Simulation summary

Crystal, Symmetry, Case, Functional, Result
Zr2AlSb2, "P-4c2, No. 116", -, r2SCAN+rVV10, density 6.25 g/cc; atomization energy per atom 4.61 eV atom⁻¹; DOS at the Fermi level 0.502 per eV per atom
NbMoO4, Pca21, (120) surface, r2SCAN+U, E_surf 1.23 J m-2
Ni2NbO5, "Pbca, No. 61", -, r2SCAN+U, calculated band gap 0.75 eV
LiV2O4, Fd-3m, -, DFT-r2SCAN, modulus of elasticity in shear 68 GPa; Young modulus 179 GPa